Computed values

Crystal	Space group	System	Functional	Result
Sn<sub>2</sub>Ge<sub>3</sub>C	P3m1	-	DFT-r2SCAN	lowest Γ-point phonon frequency excluding acoustic modes (imaginary reported as negative) 46.83 cm-1
InAgPdBa	R3m	-	DFT-HSE06	lowest Γ-point phonon frequency excluding acoustic modes (imaginary reported as negative) 53.99 cm-1
AlInPAs	P3m1	at p = 2 GPa	DFT-PBEsol	lowest Γ-point phonon frequency excluding acoustic modes (imaginary reported as negative) 53.84 cm-1; orientation-averaged phonon thermal conductivity at 300 K 28.13 W m-1 K-1; κ<sub>lat</sub> ⊥ c at 300 K 28.96 W m-1 K-1; κ<sub>L</sub> along the c axis at 300 K 26.46 W m-1 K-1; average κ<sub>L</sub> at 300 K (isotopically pure) 28.20 W m-1 K-1
Ba<sub>4</sub>AsSe<sub>2</sub>Br	P2/m	-	PET-MAD-S 1.6+D3(BJ) (machine-learned potential)	lowest Γ-point phonon frequency excluding acoustic modes (imaginary reported as negative) 47.74 cm-1